Simulation summary

Crystal	Symmetry	System	Method	Result
Mn2Rh3Sb	P-3m1	+3% biaxial strain in the (0001) plane, other dimensions held	PBEsol+DMFT	largest lasting moment of a d shell in the paramagnet 4.039 μB; largest instantaneous moment of a d shell 4.124 μB
ordered Y₃RhAl₂.₅Ga₀.₅Ge₂	Amm2, no. 38	-	SevenNet-l3i5 (machine-learned potential)	volume 19.7 Å³/atom
In2SnSTe2	P3m1	-	r²SCAN	formation energy -0.36 eV/atom
ordered Ba₃Mo₀.₅W₀.₅O₆	R3̄, no. 148	(101̄0) biaxial strain, ε = +1%	GGA-PBEsol	energy relative to the unstrained cell 1.178 meV/atom; mean in-plane stress, positive in tension 1.195 GPa